{"compound": "SnGeF8", "space_group": "C2/m", "method": "PBE+D3(BJ)", "heat of formation [eV/atom]": -2.32}
{"compound": "SnGe7Se8", "space_group": "Cm", "method": "rVV10", "heat of formation [eV/atom]": -0.29}